| compound | space group | method | linear dichroism at the F 1s absorption edge [Mb] | BSE depth of the lowest-energy F K-edge XAS peak below the CBM [eV] |
|---|---|---|---|---|
| triclinic F2N2O4Xe | P-1, triclinic | BSE on r²SCAN | 8.02 | 5.0 |
| alpha-gallium(III) fluoride | - | BSE on r²SCAN | 0.33 | 0.9 |
| tetragonal CuFSSr | P4/nmm, tetragonal | BSE on r²SCAN | 1.19 | -0.3 |
| orthorhombic ordered Ba0.5Ca0.5F2 | Cmc2_1, orthorhombic | BSE on r²SCAN | 2.34 | 1.3 |
| orthorhombic barium magnesium tetrafluoride (BaMgF4) | Cmc2_1, orthorhombic | BSE on r²SCAN | 2.01 | 1.1 |
| L-FMg2N | - | BSE on r²SCAN | 2.40 | -0.6 |
| orthorhombic F3HgNa | Pnma, orthorhombic | BSE on r²SCAN | 1.48 | 0.6 |
| orthorhombic F12GeS2 | Pnnm, orthorhombic | BSE on r²SCAN | 3.40 | 5.7 |